First-principles data

W native oxide (a-WO$_{3}$ model, OH coverage 4.1 nm⁻²) versus a-SiO$_{2}$ (OH coverage 4.1 nm⁻²), initial uptake of (1,3-cyclohexadiene)(p-cymene)ruthenium with no inhibitor, precursor at 10 Pa
functional: transition-state theory on rev-vdW-DF2//r2SCAN+rVV10 (no better than guessing on published processes)
remark: this method missed its lab check on sticking probabilities; first steps on ideal surfaces, not a film's selectivity; one patch of a glass that a learned potential made; the limits are for a further step that takes 1 s or no time; the slab has a lower form; this approach missed its lab check on selectivity; uptake on SiO2 may be too low; uptake on oxidised W may be too low
lower limit of log10 of the uptake rate on oxidized W over that on SiO$_{2}$ at 150 °C: -11.8
lower limit of log10 of the uptake rate on oxidized W over that on SiO$_{2}$ at 250 °C: -9.2
lower limit of log10 of the uptake rate on oxidized W over that on SiO$_{2}$ at 350 °C: -8.0
upper limit of log10 of the uptake rate on oxidized W over that on SiO$_{2}$ at 150 °C: -0.7
upper limit of log10 of the uptake rate on oxidized W over that on SiO$_{2}$ at 250 °C: 2.3
upper limit of log10 of the uptake rate on oxidized W over that on SiO$_{2}$ at 350 °C: 3.4